DFT results

crystal & space group & method & computed energy band gap [eV] \\
\hline
orthorhombic Cs$_2$PdClF$_3$ & Amm2 & HSE06 hybrid DFT & 3.90 \\
monoclinic Sn$_2$SeS$_3$ & Cm & HSE06 hybrid DFT & 1.83 \\
orthorhombic RbP$_4$N$_7$ & Pnma & HSE06 hybrid DFT & 5.32 \\
CsRbGeSe2S & C2/m & HSE06 hybrid DFT & 2.95 \\